First-principles data

Within HSE06-D3(BJ)//r2SCAN+rVV10 with a ωB97M-V cluster correction, the etch step (*Si)3Si(OH) + HF(g) + H2O(g) → (*Si)2SiF(OH) + *SiH + H2O(g) (HF breaking the Si-Si back bond, with H2O as the proton's relay) on OH-functionalized silicon (111) with a single Si-OH bond at each outermost atom (lateral cell size: 1.15 nm²) (remark: r2SCAN+rVV10 missed its lab check on barriers; a higher saddle may lie on the way) is found to have an activation barrier relative to the adsorbed reactants of 2.08 eV, a barrier height relative to the separated reactants of 0.57 eV and a backward barrier from the surface-bound products of 1.92 eV.
Within r2SCAN+rVV10, the etch step (*O)3Si(NH2) + HF(g) + H2O(g) → (*O)3SiF + H2O(g) + NH3(g) (HF replacing NH2, with H2O as the proton's relay) on (101) surface of α-cristobalite SiO₂ with a single-silanol density of 4.9 nm⁻² (lateral cell size: 1.63 nm²) (remark: this method missed its lab check on barriers; a higher saddle may lie on the way; a proton is already shared or passed in the adsorbed state; other bonds change too) is found to have an activation barrier relative to the adsorbed reactants of 0.75 eV.
Within rev-vdW-DF2//r2SCAN+rVV10, the ligand transfer F* + Ga(CH3)3 → CH3* + GaF(CH3)2, which hands CH3 to a top Zr atom (originally bonded to 5 F and 3 O) on F-terminated m-ZrO₂(1̄11) (18.0 F nm⁻²) (in-plane supercell area: 1.33 nm2) (remark: r2SCAN+rVV10 missed its lab check on barriers; a lower path may exist; the starting site has a lower form; the surface is metastable, as it has a lower form) is found to have an activation barrier relative to the adsorbed state of 0.61 eV, a TS energy relative to separated reactants of 0.20 eV and a backward barrier from the adsorbed product state of 0.51 eV.
Within rev-vdW-DF2//r2SCAN+rVV10, the reaction N-H* + Mg(EtCp)2 → N-Mg(EtCp)* + EtCpH (first ligand exchange) on β-Si₃N₄(0001) slab with 6.0 NH₂ and 6.0 NH surface sites per nm² (computational cell spanning 1.50 nm^2) (remark: r2SCAN+rVV10 missed its lab check on barriers) is found to have an energy barrier relative to the adsorbed reactants of 1.20 eV, an E_TS relative to the separated reactants of 0.49 eV and a backward activation energy from the adsorbed product complex of 0.43 eV.
The etch step (*Ge)2(*GeF)GeF + H2O(g) → (*Ge)2GeF(OH) + *GeHF (H2O breaking the Ge-Ge dimer bond) on (2×1)-reconstructed Ge(100) surface with each dimer atom capped by a single F (lateral cell size: 1.28 nm²) was studied in r2SCAN+rVV10 (remark: this method missed its lab check on barriers), where its activation barrier relative to the adsorbed reactants equals 0.84 eV, its barrier height relative to the separated reactants equals 0.09 eV and its reverse activation barrier equals 0.86 eV.
The reaction O-H* + (O)2Zr(C5H5)(NMe2)* → (O)3Zr(C5H5)* + HNMe2 (later ligand exchange; following O-H* + ZrCp(NMe2)3 → O-Zr(C5H5)(NMe2)2* + HNMe2 and then O-H* + O-Zr(C5H5)(NMe2)2* → (O)2Zr(C5H5)(NMe2)* + HNMe2; the grafted Zr is bonded to three O of the surface) on hydroxylated monoclinic HfO2(001), with 7.6 bridging OH per nm² (1.06 nm² cell) was studied in RPBE//r2SCAN+rVV10 (remark: r2SCAN+rVV10 missed its lab check on barriers; a higher saddle may lie on the way), where its activation energy E_a equals 0.51 eV and its backward activation energy from the adsorbed product complex equals 0.43 eV.